compound, case, functional, remark, isotropic H-1 hyperfine coupling of the atom with the most spin (charge state +1) [MHz]
P_C + H near the 4H-SiC/SiO₂ interface (polar faces), "3.8 Å into the 4H-SiC from interface 1, the Si face, (0001), of 4H-SiC against SiO2", HSE06, one site in one model; this method missed its lab check, 778.7